DFT results

tetragonal Sc5IrIn4 [P4/mmm], (110) surface, slab thickness = 6.7 Å; r²SCAN; spin polarisation near the Fermi level: -0.26 %
trigonal Hf3ZrP4 [P3m1], neutral P vacancy (site 2 of 4), supercell of 32 atoms; vdW-DF-cx; DOS near EF (about ±0.4 eV): 0.343 states/eV per atom
trigonal MgZn5SeTe5 [P3m1], Au at the Mg position, substitution level 1/4; HSE (remark: doubtful); net μ_spin per cell: 0.500 Bohr magnetons; largest local spin magnetic moment μ_spin: 0.046 Bohr magnetons
triclinic Y3PO3 [P-1], neutral O vacancy (site 3 of 3), 28-atom cell, μi = μi(pure element); DFT-LDA (remark: doubtful: it includes the strain energy of another functional's geometry); E_form: 7.01 eV